When Ca_La in rhombohedral lanthanum aluminum oxide (in its lowest form at each charge) is calculated with HSEsol (remark: rough, as the host's stress is far from linear; not checked against measurements), the pressure coefficient of the energy separation from the VBM up to the (0/-1) level is 0 meV/GPa and the pressure coefficient of E_C − ε(0/-1) is -11 meV/GPa.

When the (Mg_Si–Al_Si) defect complex in low quartz (silicon dioxide) (in its lowest form at each charge) is calculated with r²SCAN (remark: the pair may not be bound; depends on the cell's size; its two charges lie on unlike sites or axes; not checked against measurements), the pressure coefficient of the energy separation from the VBM up to the (-1/-2) level is -16 meV/GPa and the pressure coefficient of E_C − ε(-1/-2) is 109 meV/GPa.